Simulation summary

vacant O site in amorphous InGaZnO4, 168-atom cell, configuration 1 by r2SCAN + transition-state theory (remark: a learned potential made the glass; not checked against measurements) → log₁₀(D / cm² s⁻¹) in charge state +2 at 100 °C -22.7, log₁₀(D / cm² s⁻¹) in charge state +2 at 200 °C -18.2, log₁₀(D / cm² s⁻¹) in charge state +2 at 300 °C -15.3, log₁₀(D / cm² s⁻¹) in charge state +2 at 400 °C -13.3